Relaxed structures from a DFT study of these cases:
- an O vacancy with added NH near the interface of nitrided SiO2 on the polar faces of 4H-SiC
- an O vacancy near the interface of nitrided SiO2 on the polar faces of 4H-SiC

They can include metastable forms and reference structures, such as a clean host or a free molecule. Learned potentials proposed many of the starting structures, and made any amorphous part.

A periodic cell (C83H4N14O61Si122, charge +2), relaxed in r2SCAN:
284
Lattice="11.0972 0 0 -0.4268 11.089 0 -0.4669 -0.38 26.8402" pbc="T T T"
C 7.978 0.705 0.539
C 2.018 2.061 0.708
C 6.33 6.513 0.741
C 3.273 7.28 0.67
C 0.207 7.942 0.665
C 10.122 2.941 0.787
N 4.998 1.38 0.919
C 1.208 5.056 0.857
N 8.371 8.789 0.883
N 5.399 9.572 0.861
N 2.445 10.256 0.939
N 10.537 10.973 0.893
N 7.086 3.61 0.967
N 4.184 4.283 0.969
N 9.241 5.826 1.003
Si 7.099 10.016 1.236
Si 1.569 0.332 1.345
Si 9.719 1.14 1.292
Si 6.675 1.903 1.337
Si 3.748 2.587 1.347
Si 5.022 7.864 1.264
Si 1.989 8.566 1.319
Si 10.041 9.297 1.279
Si 4.134 10.765 1.348
Si 0.755 3.329 1.412
Si 8.769 4.134 1.415
Si 5.832 4.774 1.424
Si 2.936 5.508 1.416
Si 8.045 7.08 1.391
Si -0.165 6.245 1.452
C 1.573 0.38 3.243
C 9.679 1.135 3.204
C 6.704 1.858 3.236
C 4.985 7.773 3.184
C 1.989 8.496 3.216
C 10.123 9.238 3.2
C 7.123 10.03 3.176
C 4.137 10.736 3.243
C 3.707 2.592 3.252
C 0.739 3.335 3.285
C 8.825 4.089 3.29
C 5.848 4.829 3.295
C 2.875 5.564 3.288
C -0.126 6.288 3.308
C 7.971 7.058 3.271
Si 6.693 8.303 3.849
Si 8.829 10.493 3.833
Si 6.27 0.145 3.868
Si 3.28 0.874 3.883
Si 0.292 1.609 3.874
Si 8.399 2.357 3.878
Si 5.418 3.092 3.889
Si 2.446 3.829 3.903
Si 10.539 4.562 3.91
Si 7.549 5.33 3.91
Si 4.575 6.064 3.894
Si 1.584 6.787 3.897
Si 9.683 7.54 3.894
Si 3.705 9.014 3.855
Si 0.714 9.747 3.864
C 8.832 10.48 5.744
C 6.272 0.139 5.774
C 3.287 0.874 5.782
C 0.296 1.607 5.77
C 8.408 2.351 5.775
C 5.428 3.094 5.782
C 2.444 3.835 5.79
C 10.545 4.569 5.793
C 7.553 5.325 5.794
C 4.576 6.065 5.785
C 1.584 6.792 5.79
C 9.683 7.538 5.784
C 6.689 8.284 5.761
C 3.707 9.005 5.765
C 0.724 9.736 5.766
Si 1.58 0.371 6.391
Si 9.688 1.109 6.385
Si 6.705 1.859 6.408
Si 3.726 2.6 6.404
Si 0.735 3.334 6.399
Si 8.832 4.083 6.398
Si 5.85 4.823 6.413
Si 2.875 5.562 6.407
Si -0.129 6.302 6.402
Si 7.975 7.048 6.409
Si 4.992 7.782 6.41
Si 2.006 8.511 6.416
Si 10.114 9.256 6.403
Si 7.126 9.997 6.397
Si 4.14 10.728 6.406
C 1.579 0.369 8.275
C 9.684 1.108 8.266
C 6.701 1.867 8.3
C 3.729 2.608 8.287
C 0.731 3.341 8.283
C 8.822 4.094 8.273
C 5.843 4.826 8.304
C 2.874 5.567 8.289
C -0.138 6.314 8.28
C 7.975 7.05 8.303
C 4.987 7.782 8.304
C 2.001 8.516 8.316
C 10.114 9.265 8.299
C 7.122 9.999 8.294
C 4.135 10.732 8.305
Si -0.119 -0.104 8.935
Si 7.984 0.63 8.933
Si 4.997 1.367 8.94
Si 2.034 2.081 8.889
Si 10.092 2.839 8.864
Si 7.13 3.595 8.934
Si 4.145 4.33 8.948
Si 1.164 5.098 8.889
Si 9.267 5.809 8.929
Si 6.271 6.548 8.943
Si 8.41 8.774 8.938
Si 5.418 9.495 8.946
Si 3.287 7.281 8.957
Si 0.29 8.024 8.951
Si 2.429 10.237 8.957
C 10.08 2.843 10.712
C 1.16 5.116 10.749
C -0.115 -0.088 10.839
C 7.982 0.64 10.828
C 4.987 1.374 10.833
C 2.043 2.073 10.751
C 7.134 3.606 10.827
C 9.267 5.813 10.827
C 6.269 6.553 10.838
C 8.409 8.788 10.83
C 5.407 9.491 10.845
C 4.142 4.337 10.856
C 3.275 7.278 10.862
C 0.274 8.026 10.857
C 2.418 10.238 10.866
Si 0.72 3.348 11.158
Si 9.698 1.156 11.449
Si 8.858 4.081 11.44
Si 7.982 7.06 11.445
Si 1.58 0.406 11.519
Si 6.693 1.886 11.455
Si 3.698 2.612 11.476
Si 5.857 4.832 11.49
Si 2.836 5.551 11.501
Si -0.13 6.289 11.498
Si 4.977 7.761 11.506
Si 1.975 8.506 11.499
Si 10.11 9.293 11.487
Si 7.109 10.011 11.465
Si 4.132 10.738 11.476
C 0.738 3.329 12.881
C 9.719 1.177 13.343
C 6.688 1.892 13.317
C 8.907 4.07 13.342
C 7.995 7.069 13.306
C 7.104 10.015 13.343
C 3.689 2.62 13.378
C 5.905 4.838 13.399
C 2.822 5.511 13.432
C -0.128 6.261 13.445
C 4.965 7.729 13.422
C 1.964 8.493 13.377
C 10.109 9.322 13.389
C 4.135 10.721 13.36
C 1.588 0.424 13.499
Si 0.347 1.85 13.922
Si 2.207 3.747 13.909
Si -0.375 4.396 13.915
Si 7.662 5.345 13.931
Si 3.677 8.994 13.948
Si 6.254 0.172 13.972
Si 3.329 0.898 14.026
Si 8.415 2.389 13.954
Si 5.423 3.135 14.013
Si 9.671 7.597 13.973
Si 6.692 8.275 13.987
Si 8.793 10.563 13.96
Si 4.545 5.971 14.075
Si 1.562 6.745 14.103
Si 0.711 9.752 14.092
C 0.731 3.315 15.207
O 7.961 5.445 15.546
H 6.706 8.264 15.466
O 3.634 0.979 15.643
O 3.479 8.951 15.566
O 8.535 10.736 15.584
N 6.298 0.407 15.706
N 8.475 2.257 15.665
O 4.539 5.678 15.707
N 9.493 7.793 15.677
N 5.38 3.107 15.767
N 0.731 9.435 15.83
N 1.629 6.805 15.871
H 8.212 3.071 16.206
Si 7.925 0.743 16.254
Si 5.055 1.462 16.318
H 0.711 3.29 16.295
Si 2.13 8.447 16.321
Si 8.981 6.339 16.449
O 10.35 5.455 16.697
Si -0.632 8.791 16.719
Si 4.998 4.498 16.757
Si 0.606 6.26 17.193
O 6.13 5.167 17.713
O 0.021 7.69 17.728
O 7.866 0.799 17.83
O 3.902 3.929 17.843
O 8.205 6.785 17.76
O 2.59 8.422 17.842
O 9.748 9.704 17.838
O 4.899 1.521 17.928
Si 6.866 6.344 18.548
O 1.155 5.651 18.607
O 5.938 7.659 18.725
Si 3.986 2.59 18.778
O 0.27 0.649 18.853
O 2.508 1.985 18.991
Si 10.003 10.465 19.244
Si 7.601 0.347 19.349
Si 2.456 8.847 19.387
O 6 10.316 19.406
O 2.07 10.416 19.387
Si 1.714 0.734 19.595
O 8.995 -0.276 19.833
Si 5.513 8.805 19.795
O 7.439 5.784 19.939
Si 0.677 6.36 20.034
O 3.924 8.745 20.037
O 10.139 6.196 20.119
O 1.411 7.824 20.099
O 7.411 1.719 20.176
O 4.632 2.82 20.229
O -0.373 9.787 20.567
Si 8.804 5.509 20.768
O 8.926 3.884 20.901
O 1.409 0.847 21.197
O 6.208 8.4 21.191
Si 7.919 2.698 21.376
O 1.198 5.629 21.389
Si 5.125 2.611 21.752
Si 0.203 10.648 21.841
O 6.546 3.37 21.938
O 5.414 1.061 22.154
O 8.568 6.158 22.222
O 7.559 10.42 22.179
O 8.659 1.822 22.525
Si 6.582 9.191 22.534
O 10.512 0 22.786
O 3.977 3.118 22.758
O 1.258 9.88 22.808
Si 8.962 0.305 23.01
Si 1.298 5.771 22.988
O 5.28 9.796 23.271
O 2.355 6.912 23.434
Si 5.259 0.231 23.534
Si 7.725 6.617 23.498
O 7.326 8.169 23.498
O 1.825 4.37 23.568
O 6.395 5.704 23.665
O -0.093 6.133 23.723
O 3.702 0.221 23.887
Si 3.181 3.655 24.042
Si 2.024 10.346 24.162
O 8.618 0.001 24.584
O 4.585 7.31 24.725
O 6.125 0.868 24.775
O 4.196 4.673 24.794
Si 5.294 5.852 24.823
O 8.634 6.526 24.817
Si 2.988 7.522 24.776
O 2.558 9.048 24.949
O 1.49 0.117 25.134
O 2.646 2.527 25.076
Si 10.127 6.045 25.073
O -0.063 2.152 25.199
O 8.256 2.372 25.346
Si 7.588 0.868 25.495
O 9.989 4.469 25.462
Si 1.415 1.645 25.664
Si 9.727 2.908 25.801
O 2.513 6.69 26.116
O -0.283 7.151 26.109
O 6.134 5.856 26.207
H 0.787 4.678 26.607

A periodic cell (C83H4N14O61Si122, charge +2), relaxed in r2SCAN:
284
Lattice="11.0972 0 0 -0.4268 11.089 0 -0.4669 -0.38 26.8402" pbc="T T T"
C 7.98 0.708 0.54
C 2.021 2.064 0.71
C 6.332 6.516 0.743
C 3.276 7.281 0.669
C 0.213 7.942 0.664
C 10.125 2.944 0.79
N 5.001 1.385 0.921
C 1.21 5.058 0.861
N 8.374 8.793 0.886
N 5.402 9.576 0.862
N 2.447 10.26 0.941
N 10.539 10.977 0.897
N 7.089 3.614 0.969
N 4.186 4.287 0.972
N 9.243 5.83 1.004
Si 7.101 10.021 1.238
Si 1.572 0.337 1.349
Si 9.72 1.145 1.295
Si 6.677 1.908 1.339
Si 5.025 7.869 1.268
Si 1.992 8.572 1.322
Si 10.043 9.301 1.282
Si 3.75 2.591 1.351
Si 0.758 3.332 1.416
Si 8.772 4.138 1.418
Si 5.834 4.778 1.428
Si 2.937 5.51 1.42
Si 8.047 7.084 1.395
Si 4.137 10.77 1.35
Si -0.164 6.246 1.456
C 1.575 0.385 3.247
C 9.682 1.139 3.207
C 6.706 1.863 3.237
C 4.987 7.777 3.185
C 1.992 8.499 3.217
C 10.126 9.241 3.204
C 7.126 10.034 3.177
C 4.139 10.741 3.244
C 3.708 2.597 3.255
C 0.741 3.339 3.29
C 8.828 4.093 3.292
C 5.85 4.833 3.299
C 2.876 5.568 3.291
C -0.124 6.292 3.311
C 7.974 7.062 3.274
Si 6.695 8.307 3.85
Si 8.831 10.499 3.835
Si 6.272 0.15 3.868
Si 3.282 0.879 3.886
Si 0.294 1.614 3.879
Si 8.401 2.362 3.881
Si 5.419 3.095 3.892
Si 2.447 3.833 3.908
Si 10.541 4.566 3.916
Si 7.552 5.333 3.914
Si 4.576 6.068 3.897
Si 1.585 6.79 3.901
Si 9.686 7.543 3.899
Si 3.707 9.019 3.856
Si 0.717 9.752 3.867
C 8.834 10.488 5.748
C 6.273 0.145 5.772
C 3.287 0.881 5.785
C 0.298 1.615 5.777
C 8.409 2.358 5.778
C 5.426 3.099 5.785
C 2.443 3.841 5.797
C 10.546 4.575 5.8
C 7.555 5.329 5.798
C 4.574 6.07 5.789
C 1.584 6.798 5.794
C 9.686 7.542 5.79
C 6.69 8.289 5.761
C 3.708 9.011 5.764
C 0.725 9.744 5.77
Si 1.581 0.38 6.397
Si 9.688 1.12 6.389
Si 6.704 1.865 6.405
Si 3.724 2.605 6.41
Si 0.735 3.342 6.407
Si 8.833 4.088 6.403
Si 5.848 4.829 6.411
Si 2.871 5.569 6.413
Si -0.127 6.307 6.408
Si 7.975 7.053 6.408
Si 4.992 7.788 6.407
Si 2.007 8.519 6.413
Si 10.115 9.264 6.402
Si 7.125 10.003 6.395
Si 4.14 10.734 6.403
C 1.582 0.381 8.287
C 9.687 1.12 8.277
C 6.701 1.872 8.295
C 3.723 2.613 8.297
C 0.732 3.347 8.295
C 8.828 4.095 8.283
C 5.843 4.832 8.301
C 2.868 5.571 8.3
C -0.132 6.316 8.291
C 7.975 7.056 8.302
C 4.988 7.788 8.301
C 2.003 8.524 8.313
C 10.116 9.272 8.299
C 7.123 10.005 8.291
C 4.136 10.736 8.302
Si -0.12 -0.095 8.929
Si 7.98 0.638 8.922
Si 4.995 1.372 8.928
Si 2.024 2.098 8.906
Si 10.102 2.852 8.881
Si 7.125 3.602 8.923
Si 4.143 4.338 8.941
Si 1.159 5.094 8.906
Si 9.264 5.818 8.924
Si 6.267 6.556 8.935
Si 3.286 7.292 8.947
Si 0.291 8.034 8.943
Si 8.408 8.782 8.931
Si 5.417 9.503 8.938
Si 2.43 10.244 8.947
C -0.113 -0.085 10.841
C 7.98 0.645 10.819
C 4.987 1.374 10.824
C 2.027 2.095 10.791
C 10.1 2.855 10.751
C 7.129 3.609 10.816
C 1.156 5.101 10.791
C 9.266 5.821 10.823
C 6.269 6.559 10.832
C 0.278 8.037 10.85
C 8.41 8.794 10.825
C 5.41 9.497 10.841
C 4.143 4.342 10.852
C 3.276 7.289 10.854
C 2.422 10.24 10.86
Si 0.725 3.349 11.254
Si 9.689 1.152 11.422
Si 6.695 1.888 11.431
Si 8.846 4.088 11.415
Si 7.98 7.067 11.432
Si 1.59 0.395 11.496
Si 3.716 2.612 11.45
Si 5.862 4.838 11.472
Si 2.851 5.567 11.475
Si -0.131 6.307 11.475
Si 4.983 7.767 11.493
Si 1.982 8.51 11.486
Si 10.109 9.292 11.475
Si 7.113 10.012 11.453
Si 4.138 10.737 11.463
C 0.736 3.34 13.035
C 9.704 1.161 13.323
C 6.673 1.892 13.293
C 8.868 4.075 13.316
C 7.987 7.079 13.294
C 7.101 10.021 13.339
C 3.714 2.612 13.363
C 5.898 4.847 13.387
C 2.839 5.547 13.409
C -0.133 6.301 13.427
C 4.964 7.741 13.417
C 1.965 8.494 13.369
C 10.105 9.328 13.381
C 4.132 10.726 13.352
C 1.602 0.402 13.489
Si 2.364 3.802 13.84
Si 0.31 1.698 13.868
Si 10.593 4.521 13.862
Si 7.64 5.36 13.921
Si 3.678 8.999 13.941
Si 6.256 0.173 13.958
Si 3.342 0.893 14.024
Si 8.385 2.389 13.96
Si 5.451 3.142 14.002
Si 9.651 7.616 13.968
Si 6.69 8.282 13.98
Si 8.783 10.544 13.964
Si 4.567 5.99 14.067
Si 1.569 6.759 14.097
Si 0.71 9.729 14.087
C 0.716 3.344 14.717
O 7.95 5.466 15.524
H 6.704 8.272 15.459
O 3.639 0.996 15.638
N 8.421 2.237 15.631
O 3.473 8.97 15.559
O 8.57 10.712 15.595
N 6.297 0.404 15.693
O 4.544 5.671 15.694
N 9.482 7.788 15.672
N 5.399 3.108 15.753
N 0.72 9.428 15.824
N 1.652 6.807 15.859
Si 7.932 0.734 16.238
Si 5.069 1.464 16.314
Si 2.129 8.455 16.317
Si 8.999 6.31 16.43
O 10.393 5.439 16.6
Si 10.455 8.777 16.718
Si 5.021 4.501 16.753
Si 0.622 6.243 17.169
O 6.137 5.181 17.708
O 0.023 7.663 17.707
O 7.87 0.722 17.814
O 3.922 3.919 17.828
O 8.273 6.719 17.777
O 2.581 8.449 17.837
O 4.92 1.519 17.922
H 9.674 3.079 17.908
O 9.738 9.666 17.856
H 10.008 3.1 18.572
O 1.155 5.637 18.59
Si 6.911 6.326 18.55
O 6.022 7.669 18.716
O 0.34 0.582 18.815
Si 4.008 2.587 18.776
O 2.538 1.969 19.001
Si 10.03 10.446 19.245
Si 7.633 0.345 19.353
Si 2.49 8.832 19.396
O 6.038 10.306 19.451
O 2.144 10.408 19.459
Si 1.752 0.713 19.605
O 9.045 -0.231 19.848
Si 5.56 8.785 19.802
O 7.453 5.756 19.949
Si 0.69 6.347 20.025
O 3.967 8.683 20.011
O 10.153 6.188 20.123
O 1.434 7.806 20.087
O 7.432 1.729 20.162
O 4.656 2.83 20.224
O -0.353 9.766 20.57
Si 8.82 5.505 20.783
O 8.951 3.885 20.948
O 1.393 0.85 21.193
O 6.227 8.367 21.208
Si 7.936 2.691 21.379
O 1.213 5.62 21.382
Si 5.139 2.611 21.75
Si 0.21 10.639 21.842
O 6.562 3.362 21.944
O 5.42 1.058 22.147
O 8.578 6.184 22.223
O 7.571 10.399 22.178
O 8.665 1.801 22.524
Si 6.588 9.178 22.543
O 10.519 -0.024 22.793
O 3.989 3.116 22.755
O 1.275 9.881 22.806
Si 8.969 0.287 23.011
Si 1.308 5.767 22.983
O 5.281 9.793 23.262
O 2.36 6.913 23.432
Si 5.267 0.23 23.528
Si 7.733 6.62 23.506
O 7.321 8.168 23.528
O 1.837 4.368 23.565
O 6.409 5.697 23.67
O -0.083 6.127 23.721
O 3.711 0.224 23.889
Si 3.192 3.652 24.04
Si 2.034 10.347 24.163
O 8.621 -0.008 24.586
O 4.59 7.305 24.719
O 6.134 0.866 24.768
O 4.206 4.669 24.794
Si 5.303 5.848 24.823
O 8.647 6.524 24.822
Si 2.995 7.521 24.773
O 2.567 9.048 24.949
O 1.5 0.117 25.137
O 2.653 2.526 25.075
Si 10.139 6.042 25.073
O -0.057 2.149 25.201
O 8.264 2.368 25.344
Si 7.594 0.865 25.494
O 9.999 4.467 25.464
Si 1.422 1.646 25.666
Si 9.733 2.907 25.802
O 2.521 6.691 26.116
O -0.273 7.153 26.109
O 6.138 5.862 26.21
H 0.79 4.679 26.611

A periodic cell (C83H4N14O61Si122, charge +2), relaxed in r2SCAN:
284
Lattice="11.0972 0 0 -0.4268 11.089 0 -0.4669 -0.38 26.8402" pbc="T T T"
C 7.986 0.709 0.542
C 2.025 2.064 0.714
C 6.339 6.518 0.747
C 3.284 7.286 0.679
C 0.214 7.949 0.675
C 10.13 2.945 0.793
N 5.006 1.384 0.921
C 1.216 5.061 0.862
N 8.378 8.793 0.885
N 5.407 9.575 0.862
N 2.452 10.258 0.941
N 10.544 10.977 0.897
N 7.095 3.614 0.969
N 4.192 4.288 0.971
N 9.251 5.831 1.004
Si 7.106 10.018 1.241
Si 9.728 1.144 1.298
Si 6.682 1.908 1.342
Si 5.03 7.865 1.27
Si 1.996 8.566 1.323
Si 10.047 9.299 1.285
Si 1.577 0.333 1.352
Si 3.757 2.592 1.353
Si 0.764 3.335 1.418
Si 8.777 4.14 1.42
Si 5.841 4.78 1.428
Si 2.944 5.514 1.42
Si 8.052 7.084 1.395
Si 4.142 10.768 1.352
Si -0.157 6.251 1.458
C 1.581 0.383 3.248
C 9.687 1.139 3.208
C 6.712 1.862 3.238
C 4.994 7.778 3.189
C 1.997 8.5 3.221
C 10.13 9.243 3.205
C 7.131 10.034 3.179
C 4.145 10.74 3.245
C 3.715 2.596 3.256
C 0.748 3.339 3.29
C 8.833 4.094 3.293
C 5.857 4.833 3.298
C 2.884 5.568 3.291
C -0.118 6.293 3.313
C 7.98 7.063 3.274
Si 8.837 10.497 3.836
Si 6.278 0.148 3.871
Si 3.289 0.877 3.886
Si 0.3 1.612 3.878
Si 8.407 2.361 3.881
Si 5.427 3.096 3.892
Si 2.455 3.834 3.907
Si 10.548 4.566 3.914
Si 7.558 5.334 3.913
Si 4.584 6.069 3.897
Si 1.592 6.791 3.901
Si 9.691 7.545 3.898
Si 6.701 8.306 3.851
Si 3.713 9.016 3.858
Si 0.722 9.749 3.868
C 8.841 10.484 5.748
C 6.28 0.143 5.776
C 3.295 0.878 5.785
C 0.305 1.612 5.774
C 8.417 2.356 5.777
C 5.437 3.099 5.784
C 2.453 3.839 5.794
C 10.554 4.574 5.797
C 7.561 5.33 5.796
C 4.585 6.069 5.788
C 1.593 6.796 5.794
C 9.692 7.542 5.789
C 6.698 8.288 5.764
C 3.716 9.009 5.768
C 0.732 9.74 5.77
Si 1.588 0.375 6.393
Si 9.696 1.115 6.385
Si 6.713 1.863 6.408
Si 3.735 2.604 6.406
Si 0.744 3.339 6.401
Si 8.839 4.088 6.398
Si 5.858 4.828 6.413
Si 2.883 5.567 6.409
Si -0.12 6.308 6.403
Si 7.983 7.053 6.409
Si 5 7.787 6.411
Si 2.015 8.516 6.417
Si 10.122 9.262 6.404
Si 7.133 10.001 6.399
Si 4.148 10.732 6.407
C 1.589 0.372 8.28
C 9.694 1.112 8.269
C 6.711 1.869 8.3
C 3.738 2.611 8.288
C 0.742 3.344 8.286
C 8.832 4.096 8.273
C 5.852 4.829 8.304
C 2.883 5.57 8.291
C -0.128 6.317 8.283
C 7.984 7.054 8.304
C 4.997 7.785 8.306
C 2.012 8.52 8.319
C 10.124 9.268 8.304
C 7.131 10.002 8.297
C 4.144 10.734 8.308
Si -0.111 -0.097 8.933
Si 7.991 0.635 8.929
Si 5.005 1.37 8.937
Si 2.044 2.085 8.887
Si 10.101 2.846 8.86
Si 7.136 3.6 8.927
Si 4.152 4.334 8.944
Si 1.172 5.102 8.886
Si 9.274 5.814 8.922
Si 6.277 6.552 8.939
Si 0.3 8.03 8.948
Si 8.417 8.778 8.936
Si 5.426 9.5 8.945
Si 3.295 7.286 8.954
Si 2.437 10.241 8.955
C 10.093 2.847 10.712
C -0.102 -0.087 10.847
C 7.994 0.643 10.828
C 4.995 1.374 10.835
C 2.052 2.075 10.752
C 7.141 3.607 10.822
C 1.171 5.115 10.751
C 9.277 5.816 10.823
C 6.279 6.554 10.838
C 8.42 8.79 10.833
C 5.42 9.494 10.848
C 4.151 4.337 10.855
C 3.285 7.28 10.864
C 0.287 8.03 10.859
C 2.428 10.238 10.871
Si 0.738 3.343 11.154
Si 9.705 1.163 11.439
Si 6.705 1.886 11.441
Si 8.865 4.079 11.421
Si 7.993 7.059 11.433
Si 1.596 0.406 11.513
Si 3.713 2.611 11.468
Si 5.868 4.831 11.476
Si 2.851 5.551 11.488
Si -0.118 6.289 11.477
Si 4.991 7.762 11.496
Si 1.991 8.506 11.493
Si 10.121 9.292 11.481
Si 7.124 10.012 11.46
Si 4.147 10.737 11.471
C 0.748 3.331 12.883
C 9.747 1.171 13.345
C 6.684 1.89 13.305
C 8.908 4.07 13.327
C 8.004 7.067 13.303
C 7.12 10.019 13.347
C 3.696 2.621 13.382
C 5.909 4.839 13.393
C 2.833 5.513 13.429
C -0.121 6.264 13.439
C 4.976 7.73 13.422
C 1.977 8.493 13.384
C 10.121 9.319 13.392
C 4.145 10.72 13.362
C 1.599 0.424 13.509
Si 0.361 1.847 13.917
Si 2.226 3.752 13.896
Si -0.378 4.397 13.862
Si 7.662 5.337 13.905
Si 9.682 7.59 13.946
Si 3.696 8.994 13.942
Si 6.269 0.172 13.965
Si 3.345 0.897 14.025
Si 8.402 2.395 13.969
Si 5.436 3.136 14.002
Si 6.703 8.277 13.975
Si 8.807 10.56 13.97
Si 4.559 5.97 14.065
Si 1.575 6.739 14.073
Si 0.724 9.75 14.083
C 0.736 3.32 15.207
O 7.948 5.456 15.539
H 6.724 8.257 15.458
O 3.652 0.979 15.645
N 8.491 2.253 15.643
O 3.505 8.943 15.572
O 8.582 10.71 15.604
N 6.319 0.409 15.701
O 4.548 5.674 15.703
N 9.517 7.778 15.673
N 5.401 3.105 15.761
N 0.745 9.415 15.834
N 1.634 6.788 15.864
Si 7.956 0.757 16.232
Si 5.08 1.458 16.312
H 0.771 3.253 16.301
Si 2.152 8.446 16.301
Si 8.854 6.426 16.431
Si 5.008 4.491 16.747
H 10.247 4.464 16.684
Si -0.617 8.791 16.719
O 10.304 5.435 16.769
Si 0.707 6.289 17.222
O 6.119 5.173 17.722
O -0.039 7.626 17.721
O 7.892 0.747 17.814
O 3.903 3.918 17.827
O 8.156 6.831 17.778
O 2.551 8.349 17.84
O 4.914 1.516 17.922
O 9.795 9.692 17.857
O 1.164 5.622 18.623
Si 6.819 6.35 18.576
Si 3.982 2.575 18.76
O 5.881 7.652 18.75
O 0.218 0.684 18.89
O 2.496 1.969 18.945
Si 7.59 0.324 19.326
O 2.006 10.4 19.299
Si 9.988 10.466 19.266
Si 2.419 8.841 19.371
O 5.963 10.318 19.393
Si 1.694 0.734 19.573
Si 5.473 8.82 19.808
O 8.532 10.747 19.83
O 7.43 5.794 19.948
O 3.878 8.77 20.036
O 10.129 6.163 20.103
Si 0.662 6.346 20.061
O 1.376 7.816 20.086
O 7.412 1.698 20.153
O 4.599 2.796 20.224
O -0.373 9.799 20.584
Si 8.791 5.491 20.775
O 8.911 3.867 20.873
O 1.454 0.834 21.184
O 6.169 8.419 21.2
Si 7.901 2.682 21.356
O 1.19 5.626 21.405
Si 5.108 2.602 21.747
O 6.53 3.369 21.899
Si 0.215 10.664 21.852
O 5.417 1.059 22.159
O 8.576 6.134 22.228
O 7.576 10.406 22.185
O 8.633 1.82 22.516
Si 6.583 9.193 22.545
O 10.52 0.047 22.776
O 3.969 3.117 22.754
O 1.257 9.886 22.82
Si 8.962 0.311 23.013
Si 1.297 5.773 23.012
O 5.296 9.805 23.297
O 2.355 6.917 23.437
Si 5.266 0.239 23.549
Si 7.728 6.601 23.505
O 7.33 8.151 23.482
O 1.825 4.369 23.577
O 6.402 5.686 23.667
O -0.097 6.138 23.731
O 3.706 0.227 23.889
Si 3.183 3.652 24.048
Si 2.031 10.349 24.175
O 8.62 0.006 24.584
O 4.594 7.305 24.703
O 6.132 0.885 24.78
O 4.202 4.668 24.792
Si 5.3 5.847 24.826
O 8.636 6.525 24.822
Si 2.999 7.521 24.782
O 2.575 9.05 24.948
O 1.495 0.117 25.143
O 2.652 2.522 25.077
Si 10.13 6.049 25.09
O -0.055 2.154 25.203
O 8.268 2.375 25.346
Si 7.596 0.874 25.506
O 9.997 4.47 25.463
Si 1.42 1.646 25.676
Si 9.736 2.911 25.809
O 2.527 6.692 26.117
O -0.28 7.155 26.114
O 6.138 5.86 26.207
H 0.795 4.683 26.611
